Calculated properties

At the PET-OMat-S (machine-learned potential) level, the point defect Ba_Sr in orthorhombic Sr2Mg5In3 intermetallic (C222, no. 21) (substituted fraction x = 1/6) shows an energy of substitution of -0.12 eV.
According to rVV10, the point defect S_Te (site 7 of 7) in trigonal Bi3Sb3Se2Te7 (P3m1, no. 156) (substituted fraction x = 1/21) has an energy of substitution of -0.30 eV.